DFT results

Ni3LiNa2O8 (space group R-3m, rhombohedral); r2SCAN+U; density 4.02 g/cm³; energy above competing phases 85 meV/atom; states at Fermi level 0.32 per eV per atom